Computed values

When Sn on In's site next to a vacancy of O in bixbyite In2O3 (Ia-3) (on the In site with 6 O neighbours at a mean 2.19 Å, net spin 1 μB at charge +2 and 0 μB at charge +1) is calculated with DD-r2SCAN (remark: one charge is never the lowest (negative U); the pair isn't bound at some charges; the host also self-traps holes; such barriers missed their lab check, and real ones can be far lower), the classical hole capture barrier at charge +1 from the configuration coordinate diagram is 0.73 eV.
We ran DFT-HSE06 on the Nᵢ defect in ordered Hf₀.₅Zr₀.₅O₂ (Pc, No. 7) (total magnetic moment 1 μB for q = 0 and 0 μB for q = -1) (remark: one vibration describes it poorly; the host also self-traps holes; such barriers missed their lab check, and real ones can be far lower) and found that its classical hole capture barrier at charge -1 from the configuration coordinate diagram is 0.26 eV and its Marcus barrier for hole capture in charge state -1 is 0.13 eV.
We ran DFT-HSE06 on Sn on Si's site next to Zn on Si's site in diamond cubic Si (Fd-3m) (net spin 0 μB at charge 0 and 1 μB at charge -1) (remark: from an extrapolated curve; such barriers missed their lab check, and real ones can be far lower) and found that its classical barrier for electron capture at charge state 0 (configuration-coordinate diagram) is 0.77 eV.
We ran DFT-r2SCAN on the V_O-Lu_Hf associate in monoclinic HfO₂ (3-fold Hf-coordinated O site, mean distance 2.08 Å, total magnetic moment 0 μB for q = -1 and 1 μB for q = -2) (remark: the pair isn't bound at some charges; one charge would lose its carrier to a band; such barriers missed their lab check, and real ones can be far lower) and found that its classical barrier for electron capture at charge state -1 (configuration-coordinate diagram) is 0.25 eV.
When the P_C-As_Si associate in 4H-SiC (C at the h site, Si at the k site, total moment 0 μB for q = +2 and 1 μB for q = +1, metastable geometry for q = +2) is calculated with DD-r2SCAN (remark: the same atoms are lower as another defect; one charge is never the lowest (negative U); the pair isn't bound at some charges; such barriers missed their lab check, and real ones can be far lower), the classical hole capture barrier at charge +1 from the configuration coordinate diagram is 1.55 eV.
When the Os_Ga defect in monoclinic Ga₂O₃ (6-fold O-coordinated Ga site, mean distance 2.00 Å, total magnetic moment 3 μB for q = +2 and 2 μB for q = +1) is calculated with DFT-HSE06 (remark: the host also self-traps holes; such barriers missed their lab check, and real ones can be far lower), the classical hole capture barrier at charge +1 from the configuration coordinate diagram is 0.32 eV and the Marcus barrier for hole capture in charge state +1 is 0.29 eV.
We ran HISS on Zn on Ga's site next to a vacancy of Ga in wurtzite GaN (P63mc) (net spin 2 μB at charge 0 and 3 μB at charge -1, in a metastable form at charge 0) (remark: the same atoms are lower as another defect; may be a broken-symmetry spin state; the spin is unsure; the carrier changes its orbital on the way; from an extrapolated curve; such barriers missed their lab check, and real ones can be far lower) and found that its classical hole capture barrier at charge -1 from the configuration coordinate diagram is 0.30 eV.
When B on Si's site next to O on N's site in β-Si3N4 (P63/m) (on the N site with 3 Si neighbours at a mean 1.74 Å, net spin 1 μB at charge -1 and 0 μB at charge -2, in a metastable form at charge -1) is calculated with HISS (remark: one charge is never the lowest (negative U); the pair isn't bound at some charges; such barriers missed their lab check, and real ones can be far lower), the classical barrier for electron capture at charge state -1 (configuration-coordinate diagram) is 0.00 eV, the Eb (Marcus), electron capture, q = -1 is 0.00 eV and the Marcus barrier for hole capture in charge state -2 is 1.10 eV.
We ran DD-r2SCAN on the Cuᵢ defect in corundum (Al₂O₃) (total magnetic moment 1 μB for q = 0 and 0 μB for q = -1, metastable configuration at q = -1) (remark: one charge is never the lowest (negative U); one vibration describes it poorly; such barriers missed their lab check, and real ones can be far lower) and found that its classical barrier for electron capture at charge state 0 (configuration-coordinate diagram) is 0.00 eV and its Eb (Marcus), electron capture, q = 0 is 0.01 eV.
When the Naᵢ-Ge_Si associate in low quartz (SiO₂) (total magnetic moment 1 μB for q = 0 and 0 μB for q = -1, metastable configuration at q = 0) is calculated with HISS (remark: it has rearranged away from the named sites; one charge is never the lowest (negative U); such barriers missed their lab check, and real ones can be far lower), the classical barrier for electron capture at charge state 0 (configuration-coordinate diagram) is 1.16 eV, the Eb (Marcus), electron capture, q = 0 is 1.28 eV and the Marcus barrier for hole capture in charge state -1 is 1.82 eV.
When the Mn_Ga defect in GaP (gallium phosphide) (total magnetic moment 4 μB for q = 0 and 5 μB for q = -1) is calculated with HISS (remark: from an extrapolated curve; such barriers missed their lab check, and real ones can be far lower), the classical hole capture barrier at charge -1 from the configuration coordinate diagram is 0.08 eV and the Marcus barrier for hole capture in charge state -1 is 0.06 eV.
When the Ag_Ti defect in antiferrodistortive SrTiO₃ (total magnetic moment 1 μB for q = 0 and 2 μB for q = -1) is calculated with DFT-HSE06 (remark: one charge is never the lowest (negative U); the carrier changes its orbital on the way; depends on the cell's size; may include a distortion of the host itself; such barriers missed their lab check, and real ones can be far lower), the classical barrier for electron capture at charge state 0 (configuration-coordinate diagram) is 0.32 eV, the Eb (Marcus), electron capture, q = 0 is 0.43 eV and the Marcus barrier for hole capture in charge state -1 is 0.01 eV.
When Zn on Y's site in cubic Y2O3 (Ia-3) (on the Y site with 6 O neighbours at a mean 2.28 Å, net spin 1 μB at charge 0 and 0 μB at charge -1) is calculated with DFT-HSE06 (remark: the same atoms are lower as another defect; the carrier changes its orbital on the way; such barriers missed their lab check, and real ones can be far lower), the classical barrier for electron capture at charge state 0 (configuration-coordinate diagram) is 2.25 eV.
When the V_Ge defect in rutile GeO₂ (P4₂/mnm, No. 136) (total magnetic moment 1 μB for q = -3 and 0 μB for q = -4) is calculated with HISS (remark: from an extrapolated curve; such barriers missed their lab check, and real ones can be far lower), the classical hole capture barrier at charge -4 from the configuration coordinate diagram is 0.29 eV.